crystal  case  method  remark  result
amorphous InGaZnO_x (In/Ga/Zn molar ratio 3/2/1)  O atom (bonded to 1 In and 2 Ga at 1.88 to 2.21 Å), non-defective cell, melt-quench realization 6  r²SCAN  such values missed their lab check; a learned potential made the glass  nuclear quadrupole coupling constant C_Q of ¹⁷O 5.19 MHz; electric-field-gradient (EFG) asymmetry η 0.80
a-In-Ga-O (cation ratio In:Ga = 1:1)  O atom (bonded to 2 In and 1 Ga; 3.96 Å from the defect) at an O vacancy with one H 3.4 Å away (charge -1; as H on metal; the missing O was bonded to 3 In and 1 Ga; the metals nearest to the vacant site are In at 1.5 Å, In at 2.0 Å, Ga at 2.2 Å, In at 3.3 Å and Ga at 3.6 Å)  HSE06 on r2SCAN geometries  such values missed their lab check; a learned potential made the glass; metals trap two of the electrons, and in HSE06 such forms are almost never as stable as charge +1  nuclear quadrupole coupling constant C_Q of ¹⁷O 5.34 MHz
a-Ga-Zn-O (cation ratio Ga:Zn = 1:5)  O atom (bonded to 4 Zn; 3.53 Å from the defect) at an O vacancy holding two H (charge +2; as one H on metal and a hydroxyl; the missing O was bonded to 1 Ga and 3 Zn; nearest metals Ga at 1.8 Å, Zn at 1.9 Å, Zn at 2.5 Å, Ga at 3.2 Å and Zn at 3.2 Å)  LAK on r2SCAN geometries  such values missed their lab check; a learned potential made the glass  nuclear quadrupole coupling constant C_Q of ¹⁷O 2.14 MHz
a-Ga-Zn-O (cation ratio Ga:Zn = 5:1)  O atom (bonded to 3 Ga at 1.87 to 2.06 Å), non-defective cell, melt-quench realization 3  r²SCAN  such values missed their lab check; a learned potential made the glass  nuclear quadrupole coupling constant C_Q of ¹⁷O 4.99 MHz; electric-field-gradient (EFG) asymmetry η 0.10